Calculated properties

According to HSE06, a Si atom (bonded to 2 O at 1.62 to 1.66 Å and 2 Si at 2.34 Å; bonded to the added O; 1.3 Å into the Si from the interface) at a regular Si-Si bond with added O (charge 0; 1.1 Å into the Si from the interface) in a stack of nitrided SiO2 on Si(001) (remark: one small model of the interface) has a ground-state Si partial charge from intrinsic atomic orbitals of 1.05 e.